{"formula": "tetragonal Rb3CdH5", "sg": "I4/mcm", "case": "on the lattice of Cs3CdH5", "xc": "HISS", "computed band gap [eV]": 4.57}
{"formula": "tetragonal La2PtMgN", "sg": "P4/mmm", "xc": "MS-B86bl", "volume per atom [Å³ per atom]": 21.4}
{"formula": "cubic NbRhGe", "sg": "F-43m", "xc": "SevenNet-l3i5+D3(BJ) (machine-learned potential)", "longitudinal sound velocity vl (polycrystalline) [km s⁻¹]": 5.143, "polycrystalline shear wave velocity [km s⁻¹]": 1.976, "Debye characteristic temperature from elastic data [K]": 257.3}
{"formula": "triclinic FrRuCl2F4", "sg": "P-1", "xc": "HSE06 hybrid DFT", "remark": "not the ground state; doubtful", "electron effective mass m* [m_e]": 2.76}
{"formula": "rhombohedral CaAgSeI", "sg": "R-3m", "xc": "DD-PBE0", "computed band gap [eV]": 2.84}
{"formula": "cubic AgSn2", "sg": "Fm-3m", "case": "-1.6% biaxial strain in the (111) plane", "xc": "vdW-DF", "average DOS within approximately ±0.2 eV of the Fermi level [states/eV per atom]": 0.526, "mean biaxial stress (tension positive) [GPa]": 1.022}
{"formula": "monoclinic Sr2CaPt3Si6", "sg": "C2/m", "xc": "HSE06 hybrid DFT", "lowest optical phonon frequency at Γ (imaginary shown as negative) [cm^-1]": 53.98}
{"formula": "ScIn2AlN4", "sg": "P2/m", "xc": "DFT (PBEsol)", "directional harmonic mean hole mass ⟨1/mh*⟩⁻¹ [m_e]": 0.447, "shear modulus (VRH average) [GPa]": 117.5, "Hill-averaged Young's modulus [GPa]": 295.5, "Poisson's ratio (Voigt–Reuss–Hill average)": 0.257, "longitudinal sound velocity vl (polycrystalline) [km s⁻¹]": 7.355}